r2SCAN+rVV10 gives the PbCuAsO4(010) surface [No. 2] a surface energy per unit area of 0.45 J/m2.
r2SCAN+rVV10 gives the Tl9HoTe6(001) surface [No. 87] a surface energy per unit area of 0.29 J/m2.